Simulation summary

crystal & space group & system & functional & surface energy [J/m2] \\
\hline
Bi4Te3S3 & R3m & (11-20) surface & r²SCAN+rVV10 & 0.60 \\
ErBiCl₆ (erbium bismuth chloride) & #38 & (001) surface & r²SCAN+rVV10 & 0.13 \\
(110) Ba₂GeP₂ surface & #14 & - & r²SCAN+rVV10 & 0.67 \\
MnFe₂Ge₂ (manganese iron germanide) & #51 & (012) surface & r2SCAN meta-GGA & 1.56 \\
Mn-Co compound MnCo & #221 & (110) surface & r2SCAN meta-GGA & 2.44 \\
Hf3Zr2Si4 & P41212 & (112) surface & r2SCAN meta-GGA & 2.22 \\
Ag2MgSiSeS3 & Cm & (110) surface & r2SCAN meta-GGA & 0.44 \\
(321) A15 Nb₃Ge surface & - & - & r2SCAN meta-GGA & 2.09 \\